Simulation summary

Task: estimate the DFT (r2SCAN) result for an ordered alloy formed by replacing 1 out of every 8 Si atoms with Sn in Si in Fd-3m, No. 227 (P-43m Si7Sn cell, zero net charge, (111)[11-2] shear deformation with all other strains free to relax).
Answer: ΔV/V0 at shear strain γ = 1.4% 0.0 %, ΔV/V0 at shear strain γ = 3.5% 0.0 %, ΔV/V0 at shear strain γ = 7% -0.1 %, ΔV/V0 at shear strain γ = 10.5% -0.3 %, ΔV/V0 at shear strain γ = 14% -0.6 % and ΔV/V0 at shear strain γ = 17.5% -1.0 %

Task: estimate the DFT (r2SCAN) result for an ordered alloy with Cd on 1 of 8 Ga sites in GaAs in F-43m (neutral Ga7CdAs8 cell of symmetry F-43m, in tension along [111], other stresses relaxed).
Answer: volume change at 15% tensile strain 9.8 %, volume change at 16.2% tensile strain 10.9 % and volume change at 17.5% tensile strain 12.0 %

Q: What does DFT (r2SCAN) give for C in Fd-3m (in compression along [110], other stresses relaxed)?
A: The relative volume change at 22.8% compressive strain is -19.2 %, the relative volume change at 24% compressive strain is -19.0 %, the relative volume change at 24.5% compressive strain is -19.0 %, the relative volume change at 25% compressive strain is -18.1 % and the relative volume change at 26% compressive strain is -12.8 %.

Q: What does DFT (r2SCAN) give for AlN in P63mc (wurtzite structure, in compression along [2-1-10], other stresses relaxed)?
A: The relative volume change at 0.8% compressive strain is -0.4 %, the relative volume change at 2% compressive strain is -1.1 %, the relative volume change at 4% compressive strain is -2.3 %, the relative volume change at 6% compressive strain is -3.5 %, the relative volume change at 8% compressive strain is -4.8 % and the relative volume change at 10% compressive strain is -6.2 %.

Q: What does DFT (r2SCAN) give for MoSi2 in I4/mmm (C11b structure, in tension along [101], other stresses relaxed) (remark: past the first instability in r2SCAN)?
A: The volume change at 12.5% tensile strain is 8.9 %, the volume change at 15% tensile strain is 10.6 % and the volume change at 17.5% tensile strain is 12.3 %.